DFT results

Compound, Space group, Theory, Calculated bandgap energy [eV]
monoclinic La6SnTe5, "C2/m, #12", HSE, 0.0
monoclinic PtGeSeS2, "C2/m, #12", HSE, 1.8
Ba6Au3Sb, P21/m, HSE, 0.0
Co3CrO8, C2/m, HSE, 1.9
Pb2SnS4, Cmmm, HSE, 0.8
triclinic V6O5F19, "P1, #1", HSE, 3.5
monoclinic Li3LaBi2S6, "C2/m, #12", HSE, 2.7
trigonal BaAgRhCl6, "P312, #149", r2SCAN+rVV10, 1.6